[r2SCAN+rVV10] Mo(110), with half a layer of O in threefold hollows (2×1), surface Mo atom (bonded to 2 O and 10 Mo, and to C of the adsorbate; 1.2 Å below the adsorbate-free surface's top heavy atom; one of 2 alike) beside reacted Mo(CO)6 (split into C5MoO5 (on Mo and O) and CO (on Mo)), coverage 0.89 per nm² (remark: other products may be lower): minimum Mo–O bond length = 2.01 Å, longest Mo-O bond distance = 2.07 Å, length of the shortest molybdenum–molybdenum bond = 2.61 Å, length of the longest molybdenum–molybdenum bond = 3.23 Å, r(Mo_surf–C_ads) = 2.50 Å